Simulation summary

Compound; System; Theory; Remark; Dissociation energy D_0 [eV]
gas-phase dissociation SiMe(NHMe)⁺ → Si(NHMe) + CH3⁺; -; ωB97M-V//ωB97X-D3(BJ); not checked against measurements; 5.14
the gas-phase dissociation MoCl(NCMe)⁻ → MoCl⁻ + MeCN; NCMe: acetonitrile; ωB97M-V//ωB97X-D3(BJ); "not checked against measurements; spin-contaminated; a ground state's spin is unsure"; 0.89
gas-phase dissociation LaHEt2⁻ → LaEt2 + H⁻; -; ωB97M-V//ωB97X-D3(BJ); not checked against measurements; 2.66
gas-phase dissociation SnCl4(OH2)⁻ (in loosely held pieces) → SnCl3(OH2)⁻ (as loosely held pieces) + Cl; -; ωB97M-V//ωB97X-D3(BJ); not checked against measurements; 1.84